Q: What does r²SCAN+rVV10 give for the etch step *Mg + *OH + HCl(g) + H2O(g) → *Mg-Cl + H2O(g) + H2O(g) (HCl turning OH into H2O, with H2O as the proton's relay) on hydroxylated MgO(111), with 13.1 bridging OH per nm² (0.91 nm² cell) (remark: the saddle covers only a later part of the step; the saddle may be that of another motion)?
A: The O-Mg distance at the transition state (a bond that the reaction breaks, longest of 3) is 4.56 Å.